Simulation summary

HSE06 on r2SCAN geometries predicts that an O atom (neighbours Ga at 1.82 Å (which has 4 O), In at 2.14 Å (6 O), In at 2.22 Å (5 O), In at 2.62 Å (5 O); 2.41 Å from the defect) at an O vacancy holding one H (charge +1; as H on metal; the missing O was bonded to 2 In and 1 Ga; nearest metals Ga at 1.8 Å, In at 2.0 Å, In at 2.4 Å, Zn at 3.2 Å and Zn at 3.3 Å) in a-InGaZnO4 model prepared by cooling at 3 K/ps (remark: such values missed their lab check; a learned potential made the glass; the sign means little, as η is near 1) has a ¹⁷O quadrupole coupling C_Q (eQV_zz/h) of -3.07 MHz and an EFG tensor asymmetry of 0.99.